dittmarite-type KMnPO₄·H₂O(011)
functional: r2SCAN+U
remark: may be polar
surface energy: 0.50 J/m2

AgSi15C16 in Cm, (021) surface
functional: r2SCAN
surface energy: 2.47 J/m2

spinel MgRh₂O₄(100)
functional: r2SCAN
remark: may be polar
surface energy: 1.93 J/m2

ZrMnGe in Pnma, (013) surface
functional: r2SCAN
surface energy: 1.89 J/m2

ScAgIn(20-21) in P-62m, No. 189
functional: r2SCAN
remark: perhaps lowered by a distortion
surface energy: 1.11 J/m2

ZrCu₄Ag(110) in F-43m, No. 216
functional: r2SCAN
surface energy: 1.90 J/m2

Hf₄C₂N(201) in C2/m, No. 12
functional: r2SCAN
surface energy: 2.34 J/m2

SrRh₂O₄(031) in Pmmn, No. 59
functional: r2SCAN
surface energy: 1.56 J/m2

ZnInAlO₄(130) in Cmcm, No. 63
functional: r2SCAN
surface energy: 1.35 J/m2

Co₃Ta₄Se₁₂(001) in P-1, No. 2
functional: r2SCAN+rVV10
surface energy: 0.61 J/m2

CaHf₄N₅(0001) in R-3m, No. 166
functional: r2SCAN
surface energy: 1.71 J/m2

InTi₃N₂(10-11) in P6₃/mmc, No. 194
functional: r2SCAN
surface energy: 1.66 J/m2

Ir₂Si(210) in Pnma, No. 62
functional: PBEsol
surface energy: 2.31 J/m2

ZnWN₂(0001) in P6₃mc, No. 186
functional: r2SCAN+rVV10
surface energy: 2.32 J/m2

4H-SiC in P63mc, (11-20) surface
functional: r2SCAN+rVV10
surface energy: 3.27 J/m2
expt.: SiC (phase not stated): mean surface energy = 2.8 J/m² (ceramic)

Cs₂CeO₃(311) in Cmc2₁, No. 36
functional: r2SCAN
surface energy: 0.39 J/m2

Zr₂PtAl₃(0001) in R-3m, No. 166
functional: r2SCAN
surface energy: 1.96 J/m2

nickel oxide hydroxide(001) in Cm, No. 8
functional: r2SCAN+U
surface energy: 0.48 J/m2

MgRu₂O₆(110) in P4₂/mnm, No. 136
functional: r2SCAN
surface energy: 1.13 J/m2

Zr₅Mo(001) in C2/m, No. 12
functional: r2SCAN
surface energy: 1.61 J/m2

Tc₃CoRu₉(10-3) in Pm, No. 6
functional: r2SCAN
surface energy: 2.64 J/m2

AgIn2AsS2 in Cc, (13-3) surface
functional: r2SCAN+rVV10
surface energy: 0.61 J/m2

BaMg₂Au₃(11-20) in P6/mmm, No. 191
functional: r2SCAN
remark: perhaps lowered by a distortion
surface energy: 0.64 J/m2

ScInO₃(10-14) in R-3, No. 148
functional: r2SCAN
surface energy: 1.48 J/m2